- Si₂Cl₆* on Si-terminated C54-TiSi₂(111) precovered by Cl* at 8.8 nm⁻², slab cell with a surface area of 1.36 nm²: rev-vdW-DF2 (remark: the surface itself rearranges; the layer rearranges into a lower form than its reference; the layer has a lower arrangement that the search missed; the search may have missed a lower arrangement of the layer; may include a further rebuilding of the surface) Cl-Si bond length of the adsorbed species 2.05 Å, internal Si-Si bond length of the adsorbate 2.35 Å
- Si2Cl6 adsorbed on Si-terminated PtSi(011) (axes b < a < c) precovered with 3.8 CH2CHCH2 per nm², slab cell with a surface area of 1.58 nm²: rev-vdW-DF2 Cl-Si bond length of the adsorbed species 2.05 Å, internal Si-Si bond length of the adsorbate 2.35 Å
- SiHCl₃/N(CH₃)₂-covered tetragonal WSi₂(112) (Si-terminated, 4.0 N(CH₃)₂/nm²), slab cell with a surface area of 1.24 nm²: rev-vdW-DF2 Cl-Si bond length of the adsorbed species 2.05 Å, Si-H bond length of the adsorbed species 1.48 Å